Calculated properties

With DFT-r2SCAN, we obtain for SrIr<sub>2</sub>Si<sub>2</sub> (#139) a formation energy of -0.96 eV atom⁻¹.
With DFT-HSE06, we obtain for CoAu4Cu3 (Pmmm) (remark: doubtful: the cell isn't fully relaxed) a formation energy of -0.07 eV atom⁻¹.
With PBE+U, we obtain for BaCr2As2O8 (P1) a formation energy of -2.16 eV atom⁻¹.
With SCAN, we obtain for KHgF3 (Pm-3m) (remark: doubtful: it includes the strain energy of another functional's geometry) a formation energy of -2.09 eV atom⁻¹.
As measured, CdGeP2 (I-42d) has a formation enthalpy of -97.2 kJ/mol. Calculations on CdGeP<sub>2</sub> (#38) with DFT-r2SCAN (remark: doubtful: it includes the strain energy of another functional's geometry) yield a formation energy of -0.02 eV atom⁻¹.
With DFT (LDA), we obtain for BaVCl<sub>6</sub> (#148) (remark: doubtful: it includes the strain energy of another functional's geometry) a formation energy of -2.05 eV atom⁻¹.
Calculations on TaV<sub>3</sub>Ni<sub>4</sub> (#25) with MS0 yield a formation energy of -0.18 eV atom⁻¹.
Calculations on Nb<sub>5</sub>MoMn<sub>4</sub> (#123) with DFT-PBEsol yield a formation energy of -0.12 eV atom⁻¹.
With PET-MAD-S 1.6 (machine-learned potential), we obtain for CsAsS3 (Immm) a formation energy of -0.65 eV atom⁻¹.
With DFT (LDA), we obtain for Rb<sub>2</sub>CuBr<sub>7</sub> (#139) (remark: doubtful: it includes the strain energy of another functional's geometry) a formation energy of -1.08 eV atom⁻¹.
With MACE-MPA-0 (machine-learned potential), we obtain for Ca2Ni6SiC (R-3m) a formation energy of -0.30 eV atom⁻¹.
With DFT-HSE06, we obtain for LaRh2Si2 (I4/mmm) a formation energy of -1.27 eV atom⁻¹.
Calculations on Mg<sub>5</sub>RhCu (#123) with DFT-HSE06 yield a formation energy of -0.19 eV atom⁻¹.
Calculations on Ca4Ni4Cd (C2/m) with DFT-HSE06 yield a formation energy of -0.12 eV atom⁻¹.
Calculations on AgFe2SbTe4 (I-42m) with DFT-r2SCAN (remark: not the ground state) yield a formation energy of 0.06 eV atom⁻¹.
Calculations on HfVNi<sub>4</sub> (#59) with DFT (LDA) yield a formation energy of -0.34 eV atom⁻¹.
Calculations on RbKS<sub>5</sub> (#8) with MACE-MPA-0 (machine-learned potential) yield a formation energy of -0.60 eV atom⁻¹.
With DFT-HSE06, we obtain for MnCoGe (#194) (remark: doubtful: it includes the strain energy of another functional's geometry) a formation energy of -0.05 eV atom⁻¹.
Calculations on SrAg2Sn2 (Pmmn) with DFT-PBEsol yield a formation energy of -0.39 eV atom⁻¹.
Calculations on Sr2ZrHfO6 (C2/m) with DFT-HSE06 yield a formation energy of -3.43 eV atom⁻¹.
Calculations on MgZrNi<sub>4</sub> (#216) with DFT (LDA) yield a formation energy of -0.46 eV atom⁻¹.
Calculations on Ta<sub>4</sub>MgC<sub>2</sub>As (#187) with PET-OMat-S (machine-learned potential) yield a formation energy of -0.45 eV atom⁻¹.
Calculations on CsAgF<sub>6</sub> (#148) with DFT-r2SCAN yield a formation energy of -1.53 eV atom⁻¹.
Calculations on Ni<sub>3</sub>Fe (#47) with r²SCAN+rVV10 yield a formation energy of -0.07 eV atom⁻¹.
With DFT-HSE06, we obtain for cubic double perovskite Sr<sub>2</sub>AlNbO<sub>6</sub> a formation energy of -3.15 eV atom⁻¹.
Calculations on UZnGa (P63/mmc) with TM yield a formation energy of -0.14 eV atom⁻¹.
With DFT-PBEsol, we obtain for CaCd<sub>2</sub>S<sub>3</sub> (#12) a formation energy of -1.10 eV atom⁻¹.
Calculations on WHf<sub>3</sub>O<sub>8</sub> (#71) with DFT-r2SCAN (remark: doubtful) yield a formation energy of -3.29 eV atom⁻¹.
With RPA@r²SCAN, we obtain for Sr<sub>2</sub>MoRhO<sub>6</sub> (#148) a formation energy of -2.27 eV atom⁻¹.
Calculations on Au<sub>7</sub>Al (#139) with OFR2 (remark: doubtful: it includes the strain energy of another functional's geometry) yield a formation energy of -0.11 eV atom⁻¹.
Calculations on CoAu<sub>5</sub>In<sub>2</sub> (#25) with DFT-PBEsol yield a formation energy of -0.02 eV atom⁻¹.
With DFT (LDA), we obtain for In<sub>2</sub>GaBAs<sub>4</sub> (#121) (remark: doubtful: it includes the strain energy of another functional's geometry) a formation energy of -0.06 eV atom⁻¹.